BaCrO4(110) slab (I4_1/amd, no. 141), d_slab = 5.6 Å by DFT (PBEsol) => ionization potential 6.80 eV
YNpSb2 (P4/mmm, no. 123) by DFT (PBEsol) => volume 28.5 Å³/atom
Gd2S3-type Y2O3 (Pnma), (001) surface, 19.2 Å film by r2SCAN+rVV10 => electron affinity 1.44 eV [measured: Y2O3 (Ia-3): electron affinity = 1.84 eV]
UPtGa (P-62m, no. 189), Si on the Ga site (Si_Ga), 11.1% Si-doped by SCAN+rVV10 => density of states within about 0.4 eV of the Fermi level 1.681 states/eV per atom, spin polarisation near the Fermi level 74.44 %, net spin moment of the cell 19.49 μB, largest spin moment on one atom 2.126 μB
LaPrSc2Pt4Ge4 (C2/m, no. 12) by SOGGA11 => magnetic moment 0.17 μB/atom
AuCuAl (Ama2, no. 40), Pd on the Au site (Pd_Au), 1-in-12 replacement by DFT (PBEsol) => substitution energy -0.65 eV
beta-WP2, Sn on the P site (Sn_P) (4-fold site), 1-in-24 replacement by DFT (r2SCAN) => density of states within about 0.4 eV of the Fermi level 0.206 states/eV per atom
Al2NP (Pmc21), (110) surface, 12.0 Å film by DFT (LDA) => electron affinity 3.96 eV
Al2BN3 (Amm2, no. 38) by rVV10 (remark: doubtful: the cell and its end members may not have kept one structure) => energy of mixing from BN and AlN in the P-6m2 structure 109.6 meV/atom
ε-Fe3Ge, Ni on the Fe site (Ni_Fe), 1-in-18 replacement by DFT (PBEsol) => lattice constant a 5.048 Å, lattice constant c 4.140 Å, mean distance from the doped site to its 12 nearest neighbours 2.528 Å, change in volume per atom -0.227 %
PtSiS, (100) film, about 9 Å thick by hybrid DFT (HSE06) => ionization potential 5.23 eV
CdHg2STe2(100) slab (Imm2, no. 44), d_slab = 6.7 Å by rev-vdW-DF2 => ionization potential 5.08 eV
Y3Cu8Ga (Cm, no. 8), Sc on the Y site (Sc_Y) (next to 12 Cu, 1 Ga and 3 Y), 1-in-9 replacement by hybrid DFT (HSE06) (remark: doubtful: it includes the strain energy of another functional's geometry) => substitution energy 0.05 eV
Cd2Hg2ZnS5 (I-4m2, no. 119) by rev-vdW-DF2 (remark: doubtful: it includes the strain energy of another functional's geometry) => formation energy -0.51 eV/atom
PtTe (R-3m, no. 166), W on the Pt site (W_Pt), 1-in-14 replacement by r2SCAN+rVV10 => substitution energy 1.88 eV
Ba3Sb2O (Pbam, no. 55), Te on the Sb site (Te_Sb) (site 2 of 2), 1-in-16 replacement by DFT (r2SCAN) => substitution energy -0.68 eV
HfZrSi4C6 (Cm, no. 8) by DFT (PBEsol) => calculated band gap 0.33 eV
Po (Pm-3m), (111) surface, 11.4 Å film by DFT (PBEsol) (remark: doubtful) => density of states within about 0.2 eV of the Fermi level 0.928 states/eV per atom
K2MgSnTe4(100) slab (I-42m, no. 121), d_slab = 4.3 Å by DFT (r2SCAN) => electron affinity 3.70 eV
Co2FeAl (Fm-3m), Cd substituting for Co, 1 in 16 by hybrid DFT (HSE06) => density of states within about 0.4 eV of the Fermi level 0.183 states/eV per atom, spin polarisation near the Fermi level 46.52 %, net spin moment of the cell 43 μB, largest spin moment on one atom 3.227 μB
MoWPt2 (C2/m, no. 12) by DFT (r2SCAN) => mean distance from Mo to its 12 nearest neighbours 2.785 Å, mean distance from W to its 12 nearest neighbours 2.783 Å
EuI2 (P21/c), (001) surface, 7.7 Å film by hybrid DFT (HSE06) => ionization potential 5.55 eV
Sr3SbBr3 (Pm-3m, no. 221), Bi on the Sb site (Bi_Sb), 1-in-4 replacement by DFT (r2SCAN) => lattice constant a 6.445 Å, mean distance from the doped site to its 6 nearest neighbours 3.240 Å, change in volume per atom 0.496 %
wurtzite-stannite Cu2ZnGeS4 (Pmn2_1, no. 31), Pb on the Cu site (Pb_Cu), 1-in-8 replacement by DFT (PBEsol) => substitution energy 1.82 eV
YTaN2(10-10) slab (R-3m, no. 166), d_slab = 4.6 Å by hybrid DFT (HSE06) => calculated band gap 0.00 eV
TaMoSe2Te2 (P3m1, no. 156), neutral Mo vacancy defect (Vac_Mo) (next to 3 Se and 3 Te), supercell of 36 atoms by SCAN+rVV10 => density of states within about 0.4 eV of the Fermi level 0.484 states/eV per atom, spin polarisation near the Fermi level 12.93 %
Al2CO(110) slab (I-42d, no. 122), d_slab = 6.2 Å by DFT (r2SCAN) => ionization potential 5.43 eV
Ir2Ni12CuAg (Cmmm, no. 65) by DFT (r2SCAN) => volume 11.6 Å³/atom
GdPdIn(10-10) slab (P-62m, no. 189), d_slab = 6.6 Å by DFT (r2SCAN) => surface energy 1.32 J/m2
RbNaZnS2(001) slab (C2/c, no. 15), d_slab = 10.6 Å by hybrid DFT (HSE06) => calculated smallest direct gap 3.154 eV
CaMnF6 (R-3, no. 148) by PBEsol+DMFT => largest lasting moment of a d shell in the paramagnet 2.948 μB, largest instantaneous moment of a d shell 3.096 μB
Ni2PtI9 (P3) by DFT (PBEsol) (remark: doubtful: the cell and its end members may not have kept one structure) => energy of mixing from PtI3 and NiI3 in the P321 structure -11.02 meV/atom